Cs2UI4Cl2 in C2/m / r2SCAN+U / magnitude of the U spin magnetic moment with spin-orbit coupling 1.79 μB / total spin moment (SOC included) 1.91 μB per formula unit